First-principles data

1. CH7Al3O (P-1), using the CH7Ga3O cell parameters: rVV10 harmonic mean of the directional hole effective masses 1.099 mₑ
2. C12H12Te4 (C2/m), at a pressure of 4.5 GPa: rev-vdW-DF2 calculated energy band gap 0.29 eV
3. ZrBa2S2Te2 (I4/mmm), -1.5% uniaxial strain parallel to [001]: DFT (PBEsol) calculated energy band gap 0.00 eV
4. BaTeCl (C2/m): r2SCAN meta-GGA calculated energy band gap 1.82 eV
5. MoScMg2O6 (C2/m): MACE-MPA-0 (machine-learned potential) Hill-averaged shear modulus GH 77.54 GPa, Young's modulus (Voigt–Reuss–Hill average) 199.8 GPa, Poisson's ratio from the Hill-averaged bulk and shear moduli 0.288, longitudinal wave velocity of the polycrystalline aggregate 7.963 km s⁻¹, polycrystalline shear wave velocity 4.344 km s⁻¹, Debye temperature ΘD from the average sound velocity 638.4 K
6. CoRuSc4 (I422), at a pressure of 4 GPa: DFT (PBEsol) cell volume per atom 17.9 Å3/atom
7. Ir2Nb3Ti3 (Pmm2): HISS density of states N(E) averaged over approximately EF ± 0.2 eV 0.447 states/eV per atom
8. A15 SnTa3: r2SCAN meta-GGA density of states N(E) averaged over approximately EF ± 0.2 eV 1.095 states/eV per atom
9. InAgSe2 (P42/m), -0.5% uniaxial strain parallel to [100]: HLE17 calculated energy band gap 2.88 eV [observed: unstrained InAgSe2 (I-42d): band gap = 1.18 eV]
10. NbTaSe5 (C2/m): r2SCAN meta-GGA cell volume per atom 28.5 Å3/atom
11. InAuGeSe2S2 (C2), -0.8% uniaxial strain parallel to [100]: mTASK calculated energy band gap 1.89 eV
12. VBiSe4 (Pnna): r2SCAN meta-GGA density of states N(E) averaged over approximately EF ± 0.4 eV 0.525 states/eV per atom, spin polarisation near the Fermi level 19.78 %, max. atomic spin moment ms 1.442 μ_B
13. Al2TeSe (P3m1): PET-OMat-S+D3(BJ) (machine-learned potential) enthalpy of formation -0.43 eV per atom
14. C28H32HgO9 (C2): r2SCAN+D4 (remark: doubtful: it includes the strain energy of another functional's geometry) enthalpy of formation -0.34 eV per atom
15. MgZr2Pt9 (P4/mmm): SevenNet-l3i5 (machine-learned potential) (remark: without LO-TO splitting) highest optical phonon frequency at Γ 263 cm⁻¹
16. SnCrRbSe4 (P1), P1 ordering, 67% unlike pairs: HSE06 hybrid DFT max. atomic spin moment ms 3.164 μ_B